Simulation summary

monoclinic Ga6S6Te2Se (C2/m) by PET-MAD-S 1.6 (machine-learned potential) (remark: doubtful: it includes the strain energy of another functional's geometry) => energy of mixing from Ga2S2Te and Ga2S2Se in the R-3m structure 13.70 meV/atom